Computed values

- Cd2I3Cl3 (space group C2): PBEsol (remark: doubtful: the cell and its end members may not have kept one structure) energy of mixing from CdI3 and CdCl3 in the C2 structure -35.51 meV/atom